formula  space group  functional  theoretical lowest direct band-gap energy E_dir [eV]
titanium orthosilicate  #109  HSE06+D3(BJ)-ATM  3.388